First-principles data

r2SCAN+U+rVV10 shifted to the HSE06 gap run on trigonal YMnInBr6 [P-31c] finished: photon energy at which the direct absorption coefficient reaches 1 μm⁻¹ = 3.80 eV, calculated absorption onset energy minus bandgap = 0.13 eV, photon energy at which the direct absorption coefficient reaches 10 μm⁻¹ = 3.98 eV, direct absorption coefficient at 589 nm = 0.00 per μm, ideal solar cell efficiency η (thickness L = 0.5 μm, direct absorption) = 0.3 %
r2SCAN shifted to the HSE06 gap run on rhombohedral SrHg(SeO3)2 [R-3] finished: photon energy at which the direct absorption coefficient reaches 1 μm⁻¹ = 3.92 eV, calculated absorption onset energy minus bandgap = 0.33 eV, photon energy at which the direct absorption coefficient reaches 10 μm⁻¹ = 4.48 eV, direct absorption coefficient at 589 nm = 0.00 per μm, ideal solar cell efficiency η (thickness L = 0.5 μm, direct absorption) = 0.1 %
r2SCAN+rVV10 shifted to the HSE06 gap run on triclinic C22H24N2O18 [P-1] finished: photon energy at which the direct absorption coefficient reaches 1 μm⁻¹ = 4.15 eV, calculated absorption onset energy minus bandgap = 0.00 eV, photon energy at which the direct absorption coefficient reaches 10 μm⁻¹ = 4.17 eV, direct absorption coefficient at 589 nm = 0.00 per μm, ideal solar cell efficiency η (thickness L = 0.5 μm, direct absorption) = 0.0 %
r2SCAN+rVV10 shifted to the HSE06 gap run on monoclinic In2H2Te2SO11 [C2/c] finished: photon energy at which the direct absorption coefficient reaches 1 μm⁻¹ = 5.26 eV, calculated absorption onset energy minus bandgap = 0.15 eV, photon energy at which the direct absorption coefficient reaches 10 μm⁻¹ = 5.70 eV, direct absorption coefficient at 589 nm = 0.00 per μm, ideal solar cell efficiency η (thickness L = 0.5 μm, direct absorption) = 0.0 %